Computed values

Within r²SCAN+rVV10, Sr₄AsNTe [No. 63] is found to have a nearest-neighbour bond length d(Sr–N) of 2.51 Å, a nearest-neighbour bond length d(Sr–As) of 3.19 Å and a nearest-neighbour bond length d(Sr–Te) of 3.30 Å. Within r²SCAN+U, Tl₂Co(SO₄)₂·6H₂O [No. 14] is found to have a principal EFG component V_zz at the Tl site of -3.64 ×10²¹ V/m², a (V_xx − V_yy)/V_zz at the Tl site of 0.59, a principal EFG component V_zz at the Co site of 10.2 ×10²¹ V/m², a (V_xx − V_yy)/V_zz at the Co site of 0.77, an absolute value of the nuclear quadrupole coupling constant of cobalt of 104 MHz and a maximum cobalt nuclear quadrupole resonance (NQR) frequency of 20.8 MHz. ZrFe₆Al₆ [No. 71] was studied in DFT (r2SCAN), where its shear modulus μ equals 96.8 GPa, its elastic modulus (E) equals 231 GPa, its Poisson's ratio equals 0.19, its volumetric mass density equals 5.48 g/cm³, its bulk modulus of elasticity equals 126 GPa and its universal anisotropy index A^U equals 0.64. TiMo₂ [No. 69] was studied in DFT (r2SCAN), where its Bader partial charge averaged over Ti sites equals 0.94 e and its Bader partial charge averaged over Mo sites equals -0.47 e.